{"formula": "WScMn₂O₆", "sg": "P1", "xc": "r2SCAN+U", "maximum on-site magnetic moment [μB]": 4.12, "saturation magnetization [T]": 0.00, "FM stabilisation energy against the most favourable competing order [meV per magnetic atom]": -19}